First-principles data

r2SCAN ΔSCF gives an O atom (neighbours Ga at 1.87 Å (which has 4 O), Ga at 2.12 Å (5 O), In at 2.16 Å (4 O), In at 2.38 Å (5 O); 2.46 Å from the defect) at interstitial H (charge -1; as H on metal; nearest metals In at 1.9 Å, In at 2.0 Å, Ga at 2.7 Å, In at 3.2 Å and In at 3.2 Å) in amorphous In-Ga oxide (In:Ga = 3:1) (remark: not checked against measurements; a learned potential made the glass; usually not the lowest form at this charge; includes a lasting rearrangement of the glass; without the cell's charged background, about 0.2 eV higher per unit of positive charge) an O 1s core-level binding energy shift relative to the O average in the defect-free film of 0.22 eV.